crystal & space group & case & method & result \\
\hline
monoclinic ordered Cr$_{2}$Se$_{0.5}$S$_{2.5}$ & C2 & - & r2SCAN+rVV10 & crystal density 4.27 g/cm3; formation energy ΔE$_{cp}$ relative to the most competing phases 16 meV per atom; crystal binding energy relative to isolated atoms 4.31 eV/atom \\
triclinic InTaF$_{3}$ & P$\bar{1}$ & - & DFT-r2SCAN & crystal density 6.01 g/cm3; formation energy ΔE$_{cp}$ relative to the most competing phases 66 meV per atom; crystal binding energy relative to isolated atoms 5.04 eV/atom; total density of states (TDOS) at E$_{F}$ 0.15 per eV per atom \\
monoclinic HgZn$_{2}$O$_{3}$ & P2$_{1}$ & - & r2SCAN+rVV10 & crystal density 8.14 g/cm3; formation energy ΔE$_{cp}$ relative to the most competing phases 21 meV per atom; crystal binding energy relative to isolated atoms 3.35 eV/atom \\
trigonal Cr$_{5}$Ge & P$\bar{3}$m1 & - & DFT-r2SCAN & crystal density 7.04 g/cm3; formation energy ΔE$_{cp}$ relative to the most competing phases 26 meV per atom; crystal binding energy relative to isolated atoms 3.53 eV/atom; total density of states (TDOS) at E$_{F}$ 0.42 per eV per atom \\
trigonal Ge$_{2}$TaSe$_{4}$ & P3 & - & r2SCAN+rVV10 & crystal density 6.36 g/cm3; formation energy ΔE$_{cp}$ relative to the most competing phases 33 meV per atom; crystal binding energy relative to isolated atoms 4.40 eV/atom; total density of states (TDOS) at E$_{F}$ 0.16 per eV per atom \\
Nb2AsP & Pmn21 & - & DFT-PBEsol & crystal density 7.27 g/cm3; formation energy ΔE$_{cp}$ relative to the most competing phases 122 meV per atom; total density of states (TDOS) at E$_{F}$ 0.38 per eV per atom \\
Ru2WO6 & P42/mnm & - & r2SCAN+U & crystal density 8.27 g/cm3; formation energy ΔE$_{cp}$ relative to the most competing phases 52 meV per atom; total density of states (TDOS) at E$_{F}$ 0.07 per eV per atom \\
tetragonal YPt$_{4}$In$_{2}$ & I4/mmm & - & DFT-r2SCAN & crystal density 13.94 g/cm3; formation energy ΔE$_{cp}$ relative to the most competing phases 110 meV per atom; crystal binding energy relative to isolated atoms 5.29 eV/atom; total density of states (TDOS) at E$_{F}$ 0.35 per eV per atom \\
orthorhombic Sr$_{3}$VO$_{5}$ & Imma & - & r2SCAN+U & crystal density 4.29 g/cm3; formation energy ΔE$_{cp}$ relative to the most competing phases 94 meV per atom \\
cubic La$_{6}$In$_{2}$BCl & Fm$\bar{3}$m & - & HSEsol & crystal density 5.88 g/cm3; formation energy ΔE$_{cp}$ relative to the most competing phases 124 meV per atom \\
rhombohedral Fe$_{3}$IrO$_{6}$ & R$\bar{3}$ & - & DFT-r2SCAN & crystal density 7.16 g/cm3; formation energy ΔE$_{cp}$ relative to the most competing phases 105 meV per atom; crystal binding energy relative to isolated atoms 5.19 eV/atom \\
orthorhombic CuCo$_{3}$O$_{4}$ & Cmcm & - & r2SCAN+U & crystal density 6.46 g/cm3 \\
trigonal Mn$_{2}$GeTaSe$_{6}$ & P3 & - & r2SCAN+rVV10 & crystal density 6.18 g/cm3; formation energy ΔE$_{cp}$ relative to the most competing phases 55 meV per atom; crystal binding energy relative to isolated atoms 4.24 eV/atom; total density of states (TDOS) at E$_{F}$ 0.30 per eV per atom \\
BiGaO3 & Pnma & - & DFT-r2SCAN & crystal density 9.30 g/cm3; formation energy ΔE$_{cp}$ relative to the most competing phases 74 meV per atom; crystal binding energy relative to isolated atoms 4.36 eV/atom \\
Y2RuO5 & P21/c & - & r2SCAN+rVV10 & crystal density 6.00 g/cm3; formation energy ΔE$_{cp}$ relative to the most competing phases 52 meV per atom; crystal binding energy relative to isolated atoms 6.60 eV/atom \\
orthorhombic ZnGeF$_{4}$ & Pnma & - & DFT-r2SCAN & crystal density 3.69 g/cm3; formation energy ΔE$_{cp}$ relative to the most competing phases 63 meV per atom; crystal binding energy relative to isolated atoms 3.83 eV/atom \\
hexagonal Ni$_{2}$NbSi & P6$_{3}$/mmc & - & DFT-r2SCAN & crystal density 7.92 g/cm3; formation energy ΔE$_{cp}$ relative to the most competing phases 92 meV per atom; crystal binding energy relative to isolated atoms 5.64 eV/atom; total density of states (TDOS) at E$_{F}$ 0.56 per eV per atom \\
orthorhombic YCrMoN$_{4}$ & Pmc2$_{1}$ & - & DFT-r2SCAN & crystal density 5.45 g/cm3; formation energy ΔE$_{cp}$ relative to the most competing phases 139 meV per atom; crystal binding energy relative to isolated atoms 5.53 eV/atom \\
triclinic Y$_{2}$MgTe$_{4}$ & P$\bar{1}$ & spin-restricted & r2SCAN+rVV10 & crystal density 5.22 g/cm3; crystal binding energy relative to isolated atoms 4.39 eV/atom \\
Li2CaB6Te2 & Cm & - & r2SCAN+rVV10 & crystal density 3.48 g/cm3; crystal binding energy relative to isolated atoms 4.91 eV/atom \\
Fe6Ga2B & Pnnm & - & revTPSS & crystal density 8.09 g/cm3; total density of states (TDOS) at E$_{F}$ 0.54 per eV per atom \\
TiV2O6 & C2/m & - & r2SCAN+U & crystal density 3.90 g/cm3; formation energy ΔE$_{cp}$ relative to the most competing phases 8 meV per atom \\
Nb4VN6 & P6322 & - & DFT-r2SCAN & crystal density 7.09 g/cm3; formation energy ΔE$_{cp}$ relative to the most competing phases 14 meV per atom; crystal binding energy relative to isolated atoms 6.64 eV/atom; total density of states (TDOS) at E$_{F}$ 0.21 per eV per atom \\
tetragonal Mn$_{2}$Al$_{3}$ & I4/mmm & - & r2SCAN+rVV10 & crystal density 4.49 g/cm3; formation energy ΔE$_{cp}$ relative to the most competing phases 35 meV per atom; crystal binding energy relative to isolated atoms 3.89 eV/atom; total density of states (TDOS) at E$_{F}$ 0.34 per eV per atom \\
hexagonal Co$_{2}$TiSi & P6$_{3}$/mmc & - & DFT-r2SCAN & crystal density 6.50 g/cm3; formation energy ΔE$_{cp}$ relative to the most competing phases 191 meV per atom; crystal binding energy relative to isolated atoms 5.20 eV/atom; total density of states (TDOS) at E$_{F}$ 0.48 per eV per atom \\
rhombohedral RuNb$_{2}$O$_{6}$ & R3 & - & DFT-r2SCAN & crystal density 6.05 g/cm3; formation energy ΔE$_{cp}$ relative to the most competing phases 116 meV per atom; crystal binding energy relative to isolated atoms 6.35 eV/atom \\
monoclinic RuWO$_{6}$ & C2/m & - & r2SCAN+rVV10 & crystal density 4.50 g/cm3; formation energy ΔE$_{cp}$ relative to the most competing phases 257 meV per atom; crystal binding energy relative to isolated atoms 5.41 eV/atom \\
monoclinic Ta$_{7}$Ge$_{4}$ & C2/m & - & DFT-r2SCAN & crystal density 14.09 g/cm3; crystal binding energy relative to isolated atoms 6.84 eV/atom; total density of states (TDOS) at E$_{F}$ 0.386 per eV per atom \\
rhombohedral Hf$_{3}$O & R$\bar{3}$c & - & DFT-r2SCAN & crystal density 13.36 g/cm3; formation energy ΔE$_{cp}$ relative to the most competing phases 6 meV per atom; crystal binding energy relative to isolated atoms 6.94 eV/atom; total density of states (TDOS) at E$_{F}$ 0.25 per eV per atom \\
Ba3RuP3 & P4/nmm & - & DFT-r2SCAN & crystal density 4.58 g/cm3; formation energy ΔE$_{cp}$ relative to the most competing phases 315 meV per atom; crystal binding energy relative to isolated atoms 4.11 eV/atom \\
tetragonal Th$_{2}$TaIr$_{5}$O$_{2}$ & I4/mmm & - & DFT-r2SCAN & crystal density 15.83 g/cm3; formation energy ΔE$_{cp}$ relative to the most competing phases 229 meV per atom; crystal binding energy relative to isolated atoms 7.70 eV/atom; total density of states (TDOS) at E$_{F}$ 0.38 per eV per atom \\
trigonal BeB$_{2}$C$_{2}$ & P$\bar{3}$m1 & - & DFT-r2SCAN & crystal density 2.30 g/cm3; formation energy ΔE$_{cp}$ relative to the most competing phases 202 meV per atom; crystal binding energy relative to isolated atoms 6.24 eV/atom \\